compound & space group & system & theory & result \\
\hline
monoclinic CoNi$_{4}$Ir$_{2}$ & #12 & 193Ir Mössbauer spectrum & r2SCAN meta-GGA & δ$_{IS}$ (Ir, rel. to Ir metal) 0.68 mm/s \\
tetragonal BaIrN & #131 & 193Ir Mössbauer spectrum & r2SCAN meta-GGA & δ$_{IS}$ (Ir, rel. to Ir metal) 1.90 mm/s \\
Ba2IrAgN & P4/mmm & 193Ir Mössbauer spectrum & r2SCAN+rVV10 & δ$_{IS}$ (Ir, rel. to Ir metal) 1.72 mm/s \\
monoclinic Fe$_{2}$IrPd$_{2}$Pt$_{2}$ & #12 & 193Ir Mössbauer spectrum & r2SCAN meta-GGA & δ$_{IS}$ (Ir, rel. to Ir metal) -0.05 mm/s \\
IrPdAl2 & Fm-3m & 193Ir Mössbauer spectrum & r2SCAN meta-GGA & δ$_{IS}$ (Ir, rel. to Ir metal) 0.30 mm/s; iridium quadrupole splitting Δ 0.00 mm/s \\
trigonal Ti$_{3}$Ir$_{2}$Zn & #164 & 193Ir Mössbauer spectrum & r2SCAN meta-GGA & δ$_{IS}$ (Ir, rel. to Ir metal) 2.13 mm/s \\
IrPd2Al4 & Cmmm & 193Ir Mössbauer spectrum & r2SCAN meta-GGA & δ$_{IS}$ (Ir, rel. to Ir metal) 0.03 mm/s \\
tetragonal Li$_{2}$HfZrIr$_{2}$Ge$_{2}$ & #115 & 193Ir Mössbauer spectrum & r2SCAN meta-GGA & δ$_{IS}$ (Ir, rel. to Ir metal) 0.55 mm/s \\
tetragonal HfFeIr$_{4}$Zn$_{2}$ & #123 & 193Ir Mössbauer spectrum & r2SCAN meta-GGA & δ$_{IS}$ (Ir, rel. to Ir metal) -0.37 mm/s \\
tetragonal Ta$_{2}$NbIr & #131 & 193Ir Mössbauer spectrum & r2SCAN meta-GGA & δ$_{IS}$ (Ir, rel. to Ir metal) 1.47 mm/s \\
cubic Ti$_{6}$IrAu & #200 & 193Ir Mössbauer spectrum & r2SCAN meta-GGA & δ$_{IS}$ (Ir, rel. to Ir metal) 1.85 mm/s \\
Sr3Ni4Ir2As6 & Immm & 193Ir Mössbauer spectrum & r2SCAN meta-GGA & δ$_{IS}$ (Ir, rel. to Ir metal) -0.65 mm/s \\
orthorhombic Y$_{4}$IrAl$_{3}$ & #25 & 193Ir Mössbauer spectrum & r2SCAN meta-GGA & δ$_{IS}$ (Ir, rel. to Ir metal) 1.77 mm/s \\
trigonal FeIrCl$_{6}$ & #163 & 193Ir Mössbauer spectrum & r2SCAN+rVV10 & δ$_{IS}$ (Ir, rel. to Ir metal) -1.82 mm/s \\
orthorhombic Sr$_{2}$CaIr & #62 & 193Ir Mössbauer spectrum & r2SCAN meta-GGA & δ$_{IS}$ (Ir, rel. to Ir metal) 2.14 mm/s \\
monoclinic Ba$_{8}$IrO$_{2}$ & #12 & 193Ir Mössbauer spectrum & r2SCAN+rVV10 & δ$_{IS}$ (Ir, rel. to Ir metal) 3.27 mm/s \\
tetragonal Ca$_{2}$IrAu & #123 & 193Ir Mössbauer spectrum & r2SCAN meta-GGA & δ$_{IS}$ (Ir, rel. to Ir metal) 1.19 mm/s \\
IrAu2Sn6 & Immm & 193Ir Mössbauer spectrum & r2SCAN meta-GGA & δ$_{IS}$ (Ir, rel. to Ir metal) -0.64 mm/s \\
cubic RhIrZnSi & #216 & 193Ir Mössbauer spectrum & r2SCAN meta-GGA & δ$_{IS}$ (Ir, rel. to Ir metal) -0.89 mm/s; iridium quadrupole splitting Δ 0.00 mm/s \\
Sc6IrZn3 & P21/m & 193Ir Mössbauer spectrum & r2SCAN meta-GGA & δ$_{IS}$ (Ir, rel. to Ir metal) 1.97 mm/s \\
Cu2InIrO6 & C2/c & 193Ir Mössbauer spectrum & r2SCAN meta-GGA & δ$_{IS}$ (Ir, rel. to Ir metal) 0.04 mm/s \\
monoclinic IrZn$_{4}$Ga & #15 & 193Ir Mössbauer spectrum & r2SCAN meta-GGA & δ$_{IS}$ (Ir, rel. to Ir metal) -0.85 mm/s \\
rhombohedral Ta$_{3}$V$_{8}$Ir & #160 & 193Ir Mössbauer spectrum & r2SCAN meta-GGA & δ$_{IS}$ (Ir, rel. to Ir metal) 0.69 mm/s \\
cubic La$_{4}$Ir$_{2}$F & #227 & 193Ir Mössbauer spectrum & r2SCAN meta-GGA & δ$_{IS}$ (Ir, rel. to Ir metal) 3.49 mm/s \\